| Compound | System | Theory | Result |
|---|---|---|---|
| gaseous TeO2Cl⁺ | singlet, rearranged, cation of: chlorodioxotellurium | ωB97X-D3(BJ) | shortest Te-O distance 1.735 Å; Te-Cl distance 3.009 Å |
| gaseous Te(OH)(OMe) | name: hydroxo(methoxo)tellurium | ωB97X-D3(BJ) | shortest Te-O distance (center to ligand) 1.935 Å; longest Te-O distance (center to ligand) 1.948 Å; O-Te-O angle 98 degrees |